Q: What does PBE0-D3(BJ)//ωB97X-D3(BJ) give for gas-phase silyl group transfer between Nb(CH3)3Cl2 and Si2H6 producing Nb(SiH3)(CH3)2Cl2 and SiH3CH3 (remark: not checked against measurements)?
A: The ΔrH(298 K) is -13.0 kJ mol⁻¹.

Task: estimate the ωB97M-V//ωB97X-D3(BJ) result for the gas-phase protolysis Rh(EtCp)(chd) + CH3OH → Rh(CH3O)(chd) + EtCpH (EtCpH: 1-ethylcyclopentadiene, chd: 1,3-cyclohexadiene) (remark: this method missed its lab check on transition metals' reaction enthalpies).
Answer: ΔrH(298 K) 182.3 kJ mol⁻¹, reaction Gibbs energy ΔrG at 100 °C and 1 bar 169.7 kJ mol⁻¹, reaction Gibbs energy ΔrG at 200 °C and 1 bar 166.8 kJ mol⁻¹, reaction Gibbs energy ΔrG at 300 °C and 1 bar 164.1 kJ mol⁻¹ and reaction Gibbs energy ΔrG at 400 °C and 1 bar 161.4 kJ mol⁻¹

Q: What does ωB97M-V//ωB97X-D3(BJ) give for gas-phase silyl group transfer between Al(CH3)2Cl and Si2Cl6 producing Al(SiCl3)(CH3)Cl and SiCl3CH3 (remark: not checked against measurements)?
A: The ΔrH(298 K) is -22.1 kJ mol⁻¹, the reaction Gibbs energy ΔrG at 100 °C and 1 bar is -27.6 kJ mol⁻¹, the reaction Gibbs energy ΔrG at 200 °C and 1 bar is -29.5 kJ mol⁻¹, the reaction Gibbs energy ΔrG at 300 °C and 1 bar is -31.5 kJ mol⁻¹ and the reaction Gibbs energy ΔrG at 400 °C and 1 bar is -33.5 kJ mol⁻¹.

Task: estimate the r²SCAN-D4//ωB97X-D3(BJ) result for the reaction of PtCl2(CO)2 with HBr to form PtBrCl(CO)2 and HCl in the gas phase (remark: the same calculation in ωB97M-V missed its lab check on transition metals' reaction enthalpies).
Answer: ΔrH(298 K) -18.6 kJ mol⁻¹